Computed values

Task: estimate the DFT-r2SCAN result for Fe2ScSmLi2H12 in I-42d.
Answer: ρ 3.96 g/cc and E_hull (compound itself excluded from the hull) -87 meV atom⁻¹

Task: estimate the DFT-r2SCAN result for B2 W0.5Mo0.5.
Answer: ρ 14.74 g/cc, E_hull (compound itself excluded from the hull) -6 meV atom⁻¹, cohesion energy 6.81 eV per atom and Fermi-level density of states 0.45 per eV per atom

Q: What does r2SCAN+rVV10 give for Sb2O3Cl3 in R32?
A: The ρ is 4.40 g/cc, the E_hull (compound itself excluded from the hull) is 239 meV atom⁻¹, the cohesion energy is 3.28 eV per atom and the Fermi-level density of states is 0.31 per eV per atom.

Task: estimate the DFT-r2SCAN result for Na2As in I4/mcm.
Answer: ρ 2.58 g/cc, E_hull (compound itself excluded from the hull) 113 meV atom⁻¹, cohesion energy 2.11 eV per atom and Fermi-level density of states 0.37 per eV per atom